Calculated properties

According to SevenNet-l3i5 (machine-learned potential), Ga5Al3N8 (Cm) (-0.75% uniaxial strain along [001]) has a total energy per atom referenced to zero strain of 0.528 meV per atom and a σ_uniaxial (tensile > 0) of -1.986 GPa.
At the rigid-ion Morse (force field) level, SrCaO2 (R-3m) (-2.4% uniaxial strain along [0001]) shows a total energy per atom referenced to zero strain of 2.723 meV per atom and a σ_uniaxial (tensile > 0) of -2.283 GPa.
At the PET-MAD-S 1.6 (machine-learned potential) level, wurtzite ZnSe (P63mc) (+1% biaxial strain in the (0001) plane) shows a total energy per atom referenced to zero strain of 1.711 meV per atom and an average in-plane stress (tensile positive) of 1.193 GPa.
According to MACE-MPA-0+D3(BJ) (machine-learned potential), SiO2 (C2) (-3% uniaxial strain along [010]) has a total energy per atom referenced to zero strain of 3.170 meV per atom and a σ_uniaxial (tensile > 0) of -1.903 GPa.
At the r²SCAN level, InGaO3 (Cm) (+1% axial strain in the [010] direction) (remark: doubtful: it includes the strain energy of another functional's geometry) shows a total energy per atom referenced to zero strain of 1.207 meV per atom.
At the PET-OMAD-S (machine-learned potential) level, an isolated sheet of ScTeCl (uniaxial strain of +2% parallel to the shortest primitive vector) shows a total energy per atom referenced to zero strain of 0.648 meV per atom and a σ2D (uniaxial, tensile positive) of 0.217 N/m.
At the PET-OMAD-S (machine-learned potential) level, Pt3CoSi4 (P21/m) ((010)-plane biaxial strain: +1%) shows a total energy per atom referenced to zero strain of 1.663 meV per atom and an average in-plane stress (tensile positive) of 1.943 GPa.
At the PET-MAD-S 1.6 (machine-learned potential) level, Hf3CN2 (P6322) (+2.4% biaxial strain in the (0001) plane) shows a total energy per atom referenced to zero strain of 21.79 meV per atom and an average in-plane stress (tensile positive) of 11.75 GPa.